Task: estimate the r²SCAN shifted to the HSE06 gap result for Cs2Tl4O7 (space group P-31m, #162).
Answer: calculated onset above band gap 0.24 eV, onset of direct absorption at 10 per μm 2.35 eV, direct absorption at 589 nm 8.7 per μm and efficiency of an ideal solar cell 0.5 μm thick by direct absorption 26.5 %

Q: What does r²SCAN shifted to the HSE06 gap give for LiTl3Zr3S8 (space group R-3m)?
A: The calculated onset above band gap is 0.26 eV, the onset of direct absorption at 10 per μm is 2.05 eV, the direct absorption at 589 nm is 10 per μm and the efficiency of an ideal solar cell 0.5 μm thick by direct absorption is 24.9 %.

Q: What does r²SCAN shifted to the HSE06 gap + spin-orbit coupling give for CaBi2S2F4 (space group I4/mmm, #139)?
A: The calculated onset above band gap is 0.03 eV, the onset of direct absorption at 10 per μm is 2.19 eV, the direct absorption at 589 nm is 0.00 per μm and the efficiency of an ideal solar cell 0.5 μm thick by direct absorption is 20.2 %.

Task: estimate the r²SCAN shifted to the HSE06 gap + spin-orbit coupling result for Sr2PoBr2 (space group P-3m1, #164).
Answer: calculated onset above band gap 0.17 eV, onset of direct absorption at 10 per μm 3.35 eV, direct absorption at 589 nm 0.00 per μm and efficiency of an ideal solar cell 0.5 μm thick by direct absorption 7.0 %

Q: What does r²SCAN+U shifted to the HSE06 gap give for NaNi2NpO6 (space group R3, #146)?
A: The calculated onset above band gap is 0.03 eV, the onset of direct absorption at 10 per μm is 3.30 eV, the direct absorption at 589 nm is 0.00 per μm and the efficiency of an ideal solar cell 0.5 μm thick by direct absorption is 9.9 %.

Q: What does r²SCAN+U shifted to the HSE06 gap give for Mn2Sn3O8 (space group C2/m, #12)?
A: The calculated onset above band gap is 1.09 eV, the onset of direct absorption at 10 per μm is 5.07 eV, the direct absorption at 589 nm is 0.00 per μm and the efficiency of an ideal solar cell 0.5 μm thick by direct absorption is 3.5 %.

Q: What does r²SCAN shifted to the HSE06 gap + spin-orbit coupling give for NaLaPo2 (space group R-3m, #166)?
A: The calculated onset above band gap is 0.93 eV, the onset of direct absorption at 10 per μm is 2.08 eV, the direct absorption at 589 nm is 12 per μm and the efficiency of an ideal solar cell 0.5 μm thick by direct absorption is 10.0 %.

Q: What does r²SCAN+rVV10 shifted to the HSE06 gap give for K2PbPuS4 (space group P2/m)?
A: The calculated onset above band gap is 0.38 eV, the onset of direct absorption at 10 per μm is 1.84 eV, the direct absorption at 589 nm is 5.5 per μm and the efficiency of an ideal solar cell 0.5 μm thick by direct absorption is 21.6 %.

Task: estimate the r²SCAN+rVV10 shifted to the HSE06 gap result for Na3PmDy2Te6 (space group C2/m, #12) (remark: 4f levels left out).
Answer: calculated onset above band gap 1.06 eV, onset of direct absorption at 10 per μm 2.88 eV, direct absorption at 589 nm 0.00 per μm and efficiency of an ideal solar cell 0.5 μm thick by direct absorption 4.3 %

Task: estimate the r²SCAN shifted to the HSE06 gap result for Ag2Cr2AsS6 (space group C2/m, #12).
Answer: calculated onset above band gap 0.29 eV, onset of direct absorption at 10 per μm 2.24 eV, direct absorption at 589 nm 6.1 per μm and efficiency of an ideal solar cell 0.5 μm thick by direct absorption 18.4 %

Task: estimate the r²SCAN shifted to the HSE06 gap result for LaErS3 (space group P21/m, #11) (remark: 4f levels left out).
Answer: calculated onset above band gap 0.93 eV, onset of direct absorption at 10 per μm 3.44 eV, direct absorption at 589 nm 0.26 per μm and efficiency of an ideal solar cell 0.5 μm thick by direct absorption 9.9 %

Task: estimate the r²SCAN shifted to the HSE06 gap result for Na2Ag2USe4 (space group C2/m, #12).
Answer: calculated onset above band gap 0.46 eV, onset of direct absorption at 10 per μm 2.90 eV, direct absorption at 589 nm 0.31 per μm and efficiency of an ideal solar cell 0.5 μm thick by direct absorption 14.5 %